Calculated properties

Q: What does r2SCAN meta-GGA give for the TiNb3Re2B4 (113) surface (Amm2)?
A: The surface energy σ is 3.36 J m⁻².

Task: estimate the r2SCAN+U+rVV10 result for the CuTcO4 (111) surface (P-43m) (remark: may be polar).
Answer: surface energy σ 0.54 J m⁻²

Task: estimate the r2SCAN+rVV10 result for the HfZr2Cl6 (010) surface (Cm).
Answer: surface energy σ 1.15 J m⁻²

Q: What does r2SCAN meta-GGA give for a (120) slab of RbCdBr3 (rubidium cadmium bromide) (Pnma)?
A: The surface energy σ is 0.18 J m⁻².